DFT results

## TlBiSe2 in R-3m, neutral Bi-on-Tl antisite, 28-atom cell
DFT-PBE results
remark: doubtful
total spin magnetic moment of the cell: 0.000 μB

## W3MoSi8 in P2/m, Ge substituting for Si (site 4 of 4), 1 in 16
r2SCAN+rVV10 results
remark: doubtful: it includes the strain energy of another functional's geometry
energy of substitution: 0.8 eV

## SnSSe in P21/m
PET-MAD-S 1.6+D3(BJ) (machine-learned potential) results
cell volume per atom: 25 Å^3/atom

## WSeTe in P-6m2
rev-vdW-DF2 results
length of lattice vector a: 3.415 angstrom
c: 13.61 angstrom

## HfSTe, sheet
DFT-PBEsol results
remark: doubtful
E_vac − E_F: 4.8 eV

## AlGaAs2 in Cm, (010) surface, 6.0 Å film
PET-OMAD-S (machine-learned potential) results
surface energy γ: 0.7 J/m^2

## Ca2SbCl in P3m1
HSE06@PBE results
theoretical VBM–CBM gap: 1.9 eV

## Ga2AlP2As in I-4m2, (100) surface plane, film 3.9 angstroms in thickness
HSE06@PBE results
theoretical VBM–CBM gap: 2.5 eV